| Formula | Symmetry | Case | Theory | Remark | Result |
|---|---|---|---|---|---|
| TiSiSb(100) | P4/nmm | slab thickness = 10.8 Å | SOGGA | - | density of states within about 0.2 eV of the Fermi energy 0.646 states/eV per atom |
| ScHf2Zn3 | P4/mmm | - | HSE06 hybrid DFT | - | calculated band gap E_g 0.00 eV |
| 1T-HfTe2 | P-3m1 | Fe substituting for Hf, 1 in 9 | GGA-PBEsol | doubtful: it includes the strain energy of another functional's geometry | ΔE_sub 3.96 eV |
| Nb4VMn5(110) | P4/mmm | slab thickness = 4.2 Å | r²SCAN+rVV10 | doubtful | specific surface energy 2.38 J/m^2 |
| In3GaSe2S2 | Pm | neutral Ga-on-In antisite (GaIn) (next to 1 In, 1 S and 2 Se), 32-atom simulation cell | r²SCAN+D3(BJ) | - | mean outward displacement of first-shell atoms from the defect site -0.147 Å; maximum displacement of a host atom from its unrelaxed position 0.170 Å |
| ThPbI6 | P-31c | S at the I position (SI), 1 of 24 replaced | r²SCAN+rVV10+SOC | doubtful: it includes the strain energy of another functional's geometry | ΔE_sub 1.74 eV |
| In2S3 | Cm | sheet, 3 layers | DFT-LDA | doubtful | VBM depth below vacuum 6.36 eV |
| CsRbCdSnTe4 | I222 | - | GGA-PBEsol | - | directionally averaged hole effective mass (harmonic mean) 0.498 mₑ; ΔH_mix relative to Rb2CdSnTe4 (I-42m) and Cs2CdSnTe4 (I-42m) 3.121 meV/atom |